Simulation summary

r2SCAN run on ζ-V2O5 [C2/m], element: Li finished: specific capacity Q at full Li insertion = 49 mAh/g